Calculated properties

r2SCAN+rVV10 gives a C atom (in C5CrO5; bonded to O and Cr; one of 2 alike) of reacted Cr(CO)6 (split into C5CrO5 (on Al and Ru) and CO (on Al and Ru)) on bare, unpassivated (110) RuAl (coverage 1.00 × 10¹⁴ cm⁻²) (remark: other products may be lower) a bond length C-O of 1.14 Å, a bond length C-Cr of 1.91 Å and a height above the adsorbate-free surface's top heavy atom of 3.2 Å. r2SCAN+rVV10 predicts that a C atom (bonded to O and Co, and to 3 Ru of the surface; one of 2 alike) of intact adsorbed CoCp(CO)2 on Ru(0001)-p(2×2)-O (θ = 1/4, hcp sites) (coverage 0.99 × 10¹⁴ cm⁻²) has a bond length C-O of 1.24 Å, a bond length C-Co of 1.88 Å, a shortest bond length C-Ru (to the surface) of 2.12 Å, a longest bond length C-Ru (to the surface) of 2.20 Å and a height above the adsorbate-free surface's top heavy atom of 0.4 Å. PBEsol at r2SCAN's lattice gives C on O's site next to In on Hf's site in monoclinic HfO2 [P21/c] (charge 0, at a 3-fold site of O, C1 symmetry) a bond length C-O (at the defect) of 1.424 Å. PBEsol at r2SCAN's lattice gives a C-on-O substitution neighboring an Al-on-Si substitution in alpha-quartz SiO₂ [P3₂21] (defect charge +3, C1 point symmetry) (remark: the structure may be metastable in r2SCAN) a bond length C-O (at the defect) of 1.123 Å. HSE06 at r2SCAN's lattice gives a Hf-on-Al substitution neighboring a C-on-O substitution in α-Al₂O₃ (defect charge +1, C1 point symmetry) a bond length C-O (at the defect) of 1.671 Å. r2SCAN+rVV10 predicts that a C atom (in CO; bonded to O, and to 3 Rh of the surface) of reacted Co(CO)3(NO) (split into C2CoNO3 (on Rh) and CO (on Rh)) on bare Rh(111) (coverage 1.01 per nm²) (remark: other products may be lower) has a bond length C-O of 1.18 Å, a shortest bond length C-Rh (to the surface) of 2.06 Å, a longest bond length C-Rh (to the surface) of 2.07 Å and a height above the adsorbate-free surface's top heavy atom of 1.4 Å.